Computed values

Q: What does transition-state theory on r2SCAN+rVV10 give for the reaction Ru(EtCp)2 → Ru(EtCp)* + EtCp* (Ru(EtCp)2 = bis(ethylcyclopentadienyl)ruthenium) at a full inhibitor layer of pyrrole (bound by pyrrole → C4H4N* + ½ H2; 4.0 per nm²) on bare Cu(111) (1.48 nm² cell, gas at 10 Pa) (remark: not checked against measurements; from a constrained structure, not a true saddle; the final products' energy is unknown; the inhibitors move aside, over an unknown barrier; with estimated vibrations)?
A: The log10 of the net rate per site in s⁻¹, ignoring competing reactions (150 °C) is -40.1, the log10 of the net rate per site in s⁻¹, ignoring competing reactions (250 °C) is -32.5 and the log10 of the net rate per site in s⁻¹, ignoring competing reactions (350 °C) is -27.4.

Q: What does transition-state theory on rev-vdW-DF2//r2SCAN+rVV10 give for the reaction C6H11* + H2O → C6H12O + H* at a full inhibitor layer of 3-hexyne (bound by hexyne + H* → C6H11*; 2.8 per nm²) on Cu2O(100) with 5.6 bridging OH per nm² (a model of copper's native oxide) (1.43 nm² cell, gas at 10 Pa) (remark: r2SCAN+rVV10 missed its lab check on layers' densities and losses; a higher saddle may lie on the way; with estimated vibrations)?
A: The log10 of the net rate per site in s⁻¹, ignoring competing reactions (150 °C) is -17.6, the log10 of the net rate per site in s⁻¹, ignoring competing reactions (250 °C) is -14.1, the log10 of the net rate per site in s⁻¹, ignoring competing reactions (350 °C) is -11.8 and the log10 of the net rate per site in s⁻¹, ignoring competing reactions (450 °C) is -10.0.

Task: estimate the transition-state theory on rev-vdW-DF2//r2SCAN+rVV10 result for the reaction O-H* + MoOCl4 → O-MoOCl3* + HCl at a full inhibitor layer of (dimethylamino)trimethylsilane (bound by SiMe3(NMe2) + H* → SiC3H9* + C2H7N; 2.7 per nm²), less one molecule per cell, on amorphous Al2O3 surface with an OH density of 7.2 nm⁻² (10 Pa gas pressure, 1.11 nm² cell) (remark: not checked against measurements; one patch of a glass that a learned potential made; the slab has a lower form; with estimated vibrations).
Answer: log10 of the net rate per site in s⁻¹, ignoring competing reactions (250 °C) 4.1, log10 of the net rate per site in s⁻¹, ignoring competing reactions (400 °C) 3.5 and log10 of the net rate per site in s⁻¹, ignoring competing reactions (550 °C) 2.8

Q: What does transition-state theory on optB88-vdW//r2SCAN+rVV10 give for the reaction N-H* + SiMe3(NMe2) → N-SiMe3* + HNMe2 (SiMe3(NMe2) = (dimethylamino)trimethylsilane) on aminated monoclinic HfO2(001), with 3.8 bridging NH2 and 3.8 bridging OH per nm² (1.06 nm² cell, gas at 10 Pa) (remark: r2SCAN+rVV10 missed its lab check on sticking probabilities; a lower path may exist; the slab has a lower form)?
A: The log10 of the net rate per site in s⁻¹, ignoring competing reactions (150 °C) is -11.9, the log10 of the net rate per site in s⁻¹, ignoring competing reactions (250 °C) is -10.1, the log10 of the net rate per site in s⁻¹, ignoring competing reactions (350 °C) is -8.9 and the log10 of the net rate per site in s⁻¹, ignoring competing reactions (450 °C) is -8.0.

Task: estimate the transition-state theory on rev-vdW-DF2//r2SCAN+rVV10 result for the reaction C2F3O2* + H* → CF3COOH at a full inhibitor layer of CF3COOH (bound by CF3COOH + NH2* → C2O2F3* + NH3; 3.4 per nm²) on amorphous Si3N4 with surface densities of 4.3 NH2 and 4.3 NH per nm² (supercell area of 1.16 nm²) (remark: r2SCAN+rVV10 missed its lab check on layers' densities and losses; its edge-sharing tetrahedra may be unusually reactive; no saddle was found; one patch of a glass that a learned potential made; the loss may only thin the layer; the slab has a lower form; with estimated vibrations).
Answer: log10 of the net rate per site in s⁻¹, ignoring competing reactions (150 °C) -22.5, log10 of the net rate per site in s⁻¹, ignoring competing reactions (250 °C) -14.8, log10 of the net rate per site in s⁻¹, ignoring competing reactions (350 °C) -9.6 and log10 of the net rate per site in s⁻¹, ignoring competing reactions (450 °C) -5.9

Q: What does transition-state theory on r2SCAN+rVV10 give for the reaction Hf(NMe2)4 → Hf(NMe2)3* + NMe2* (Hf(NMe2)4 = tetrakis(dimethylamido)hafnium) at a full inhibitor layer of hexanethiol (bound by HexSH → C6H13S* + ½ H2; 5.7 per nm²) on bare Ru(0001) (1.57 nm² cell, gas at 10 Pa) (remark: not checked against measurements; from a constrained structure, not a true saddle; the final products' energy is unknown; the inhibitors move aside, over an unknown barrier; with estimated vibrations)?
A: The log10 of the net rate per site in s⁻¹, ignoring competing reactions (150 °C) is -97.7, the log10 of the net rate per site in s⁻¹, ignoring competing reactions (250 °C) is -80.4 and the log10 of the net rate per site in s⁻¹, ignoring competing reactions (350 °C) is -68.5.

Task: estimate the transition-state theory on HSE06-D3(BJ)//r2SCAN+rVV10 result for the reaction tBuCOOH → O2CtBu* + H* (by O-H scission, opening one of the surface's Si-O bonds; tBuCOOH = pivalic acid) on amorphous SiO2 surface with an OH density of 4.1 nm⁻² (10 Pa gas pressure, 1.45 nm² cell) (remark: r2SCAN+rVV10 missed its lab check on sticking probabilities; one patch of a glass that a learned potential made; the product can fall back, so it assumes a further step that takes 1 s; the slab has a lower form; with estimated vibrations).
Answer: log10 of the net rate per site in s⁻¹, ignoring competing reactions (150 °C) -7.4, log10 of the net rate per site in s⁻¹, ignoring competing reactions (250 °C) -8.2, log10 of the net rate per site in s⁻¹, ignoring competing reactions (350 °C) -9.3 and log10 of the net rate per site in s⁻¹, ignoring competing reactions (450 °C) -10.1

Q: What does transition-state theory on r2SCAN+rVV10 give for the reaction [CH2O]* + HfCp(NMe2)3 → NMe2* + [CH2O]Hf(C5H5)(NMe2)2* (HfCp(NMe2)3 = (cyclopentadienyl)tris(dimethylamido)hafnium) at a full inhibitor layer of trimethoxy(propyl)silane (bound by Si(nPr)(OMe)3 → SiC5H13O2* + CH2O* + ½ H2; 2.0 per nm²) on bare W(110) (1.48 nm² cell, gas at 10 Pa) (remark: not checked against measurements; from a constrained structure, not a true saddle; the final products' energy is unknown; with estimated vibrations)?
A: The log10 of the net rate per site in s⁻¹, ignoring competing reactions (150 °C) is -31.4, the log10 of the net rate per site in s⁻¹, ignoring competing reactions (250 °C) is -26.8 and the log10 of the net rate per site in s⁻¹, ignoring competing reactions (350 °C) is -23.6.

Task: estimate the transition-state theory on optB88-vdW//r2SCAN+rVV10 result for the reaction [O]* + MoO2Cl2 → Cl* + [O]MoO2Cl* at a full inhibitor layer of acetic acid (bound by AcOH → C2H3O* + O* + ½ H2; 3.9 per nm²) on clean Mo(110) (10 Pa gas pressure, 1.54 nm² cell) (remark: not checked against measurements; an unconfirmed saddle; the product can fall back, so it assumes a further step that takes 1 s; with estimated vibrations).
Answer: log10 of the net rate per site in s⁻¹, ignoring competing reactions (250 °C) -4.3, log10 of the net rate per site in s⁻¹, ignoring competing reactions (400 °C) -4.1 and log10 of the net rate per site in s⁻¹, ignoring competing reactions (550 °C) -5.9